First-principles data

| Formula | System | Theory | Remark | Activation barrier relative to the adsorbed reactant [eV] |
|---|---|---|---|---|
| dissociation of adsorbed MoI4 into adsorbed MoI3 and I on H-covered, Si-terminated tetragonal MoSi2(112) (7.3 H nm⁻²) | 1.24 nm² cell | r²SCAN+rVV10//rev-vdW-DF2 | the same calculation in rev-vdW-DF2 missed its lab check on clean surfaces' barriers; the surface itself rearranges; the layer rearranges into a higher form than its reference, and a lower one may exist; it may split as it lands | 0.25 |